Computed values

We ran HSE06@PBE on a sheet of BiGe2SbS5 (remark: doubtful) and found that its VBM depth below vacuum is 5.86 eV.
When an ultrathin sheet of SnSSe (biaxially strained in plane by +1.2%) is calculated with PBEsol (remark: doubtful), the VBM depth below vacuum is 6.14 eV.